Experiment gives Ag (Fm-3m) a shear modulus of 27 GPa and a Young's modulus of 80 GPa (bulk). At the GGA-PBE level, hcp elemental silver [P63/mmc, #194] shows an electronic density of states near the Fermi level (within about 0.2 eV) of 0.293 states/eV per atom, a mean Fermi velocity ⟨vF⟩ of 12.65 10⁵ m/s, a modulus of rigidity (Hill average) of 27.84 GPa, an E_Hill of 75.69 GPa, a stiffness matrix element C11 of 126.6 GPa and a stiffness matrix element C12 of 77.16 GPa.